First-principles data

When the nitrogen vacancy with an added oxygen atom near the interface of Al2O3 deposited on GaN(0001) (distance from interface 2 6.2 Å, within GaN, (000-1) N-face in contact with Al2O3) is calculated with HISS (remark: one site in one model; shallow levels aren't counted), the stable charge state q for EF anywhere in the GaN band gap is 1 e.